When NbIr₃ [Pm-3m] is calculated with GGA-PBEsol, the K0 is 349 GPa.